Formula & Symmetry & Case & experiment & Theory & Result \\
\hline
Co2PAs & Pmc21 & - & - & DFT-PBEsol & lattice constant a 3.336 Å; lattice constant b 5.645 Å; lattice constant c 5.132 Å; density 7.690 g/cm³; mean distance to the nearest neighbour 2.227 Å; shortest distance from As to its first shell of neighbours 2.284 Å \\
Ti3Al3C5 & P63/mmc & - & - & DFT (r2SCAN) & lattice constant a 3.213 Å; lattice constant c 26.20 Å; density 4.035 g/cm³; mean distance to the nearest neighbour 2.052 Å; shortest distance from Al to its first shell of neighbours 1.855 Å; longest distance from Al to its first shell of neighbours 2.034 Å \\
Ge3Si3N8 & P-6 & [0001] axis strained uniaxially by +1% & - & DFT-PBE & lattice constant a 7.900 Å; lattice constant c 3.057 Å; density 4.164 g/cm³; mean distance to the nearest neighbour 1.785 Å; shortest distance from Ge to its first shell of neighbours 1.852 Å; longest distance from Ge to its first shell of neighbours 1.878 Å \\
rubidium silver bismuth chloride (Rb2AgBiCl6) & P4/mmm & - & - & DFT-PBE & lattice constant a 5.419 Å; lattice constant c 11.47 Å; density 3.454 g/cm³; mean distance to the nearest neighbour 2.843 Å; shortest distance from Cl to its first shell of neighbours 2.684 Å; longest distance from Cl to its first shell of neighbours 2.710 Å \\
niobium tungsten silicide (NbWSi4) & Amm2 & under biaxial strain of +2.25% in the (010) plane & - & DFT-PBE & lattice constant a 4.231 Å; lattice constant b 3.218 Å; lattice constant c 13.05 Å; density 7.275 g/cm³; mean distance to the nearest neighbour 2.652 Å; shortest distance from Nb to its first shell of neighbours 2.707 Å \\
Cs2Cd2Br3Cl3 & R-3m & - & - & DFT-PBEsol & lattice constant a 7.570 Å; lattice constant c 18.53 Å; density 4.532 g/cm³; mean distance to the nearest neighbour 2.886 Å \\
wurtzite MgO & - & - & MgO (periclase, Fm-3m): density 3.58 g/cm³ (298 K) & DFT-PBEsol & lattice constant a 3.301 Å; lattice constant c 5.014 Å; density 2.829 g/cm³; mean distance to the nearest neighbour 1.974 Å; shortest distance from Mg to another atom 1.974 Å \\
marcasite-type CoSb2 & - & [010] axis strained uniaxially by +1% & unstrained CoSb2 (P21/c): density 8.34 g/cm³ (300 K) & DFT-PBEsol & lattice constant a 5.532 Å; lattice constant b 6.392 Å; lattice constant c 3.343 Å; density 8.498 g/cm³; mean distance to the nearest neighbour 2.526 Å; shortest distance from Co to its first shell of neighbours 2.526 Å \\